Simulation summary

Ba6As2SeS (space group P21/c) | HSE06 | calculated E_gap 0.41 eV